r2SCAN+rVV10 run on rhombohedral Al2HfSe5 (R3m) finished: magnetic moment = 0.00 μB/atom
DFT (r2SCAN) run on trigonal Au2RuO3 (P-31m) finished: magnetic moment = 0.00 μB/atom
DFT (r2SCAN) run on Mn2FeCo (C2/m) finished: magnetic moment = 0.00 μB/atom
DFT (r2SCAN) run on rhombohedral BaSr5As3 (R-3) (remark: the magnetic order is undecided) finished: magnetic moment = 0.13 μB/atom